Compound; Symmetry; Case; Theory; Remark; Result; lab value
Ba₂Pd₆GeAs; R-3m; -; PET-OMat-S (machine-learned potential); -; compression modulus 81 GPa; -
LiMgLa₂Rh₂Si₄; C222; -; DFT (r2SCAN); -; computed energy band gap 0.0 eV; -
W₃ZrS₆Te₂; Imm2; -1% axial strain in the [001] direction; rVV10; -; "electronic DOS in a window of about ±0.4 eV centered on the Fermi energy 0.447 states/eV per atom; energy relative to the unstrained structure 1.031 meV per atom; uniaxial stress (+ tensile, − compressive) -1.496 GPa"; -
Rh₂Sn₃Pb; Fmm2; -; rMS-RPBEl; -; electronic DOS in a window of about ±0.2 eV centered on the Fermi energy 0.405 states/eV per atom; -
RuCu₃Al₅; I-4m2; +2.4% axial strain in the [100] direction; PET-OMat-S (machine-learned potential); -; volume per atom 16 Å^3/atom; -
PdNi3GeSi3; R3; -; N12; doubtful: it includes the strain energy of another functional's geometry; heat of formation -0.5 eV/atom; -
PtNO₂F₆; Cmmm; at 8 gigapascals; r2SCAN+D3(BJ); -; "d_max from O to its first coordination shell 1.129 Å; relative volume variation -14.63 %"; -
NiAlCl₆; C2/m; (100) biaxial strain, ε∥ = +4.5%, ε⊥ = 0; r2SCAN+rVV10; -; "maximum site-projected spin moment 0.898 Bohr magnetons; energy relative to the unstrained structure 23.49 meV per atom; mean in-plane stress σ∥ (positive = tensile) 3.871 GPa"; -
K₂CuAuI₆; I4/mmm; -; DFT (PBEsol); -; "threshold energy for strong absorption (10 per micrometer) 0.757 eV; real refractive index (193 nm) 2.204; imaginary refractive index (193 nm) 1.638"; -
Ag₄Ge; P4/nbm; -; HSEsol; -; volume per atom 18 Å^3/atom; -
Au₄Ag₂Cd₃; C2/m; -; DFT (r2SCAN); -; "minimum first-shell distance around Cd 2.770 Å; d_max from Cd to its first coordination shell 3.024 Å"; -
Ta₂Si (ditantalum silicide); I4/mcm; +0.8% axial strain in the [100] direction; DFT (r2SCAN); -; computed energy band gap 0.0 eV; unstrained Ta2Si (I4/mcm): band gap 0 eV (metallic, no gap)
Ag₂Se₃; Immm; at the lattice parameters of Ag₂Te₃; hybrid DFT (HSE06); -; computed energy band gap 0.0 eV; -
Y5Ti3N8; R-3m; +1.6% uniaxial strain along [1-100]; PET-OMat-S (machine-learned potential); -; volume per atom 13 Å^3/atom; -
orthorhombic potassium aluminate; -; under biaxial strain of -1.6% in the (001) plane; HLE16; -; electron effective mass m* 0.53 m_e; -
GeBi₂Se₄; R-3m; under biaxial strain of +0.8% in the (0001) plane; PET-OMat-S (machine-learned potential); -; volume per atom 27 Å^3/atom; -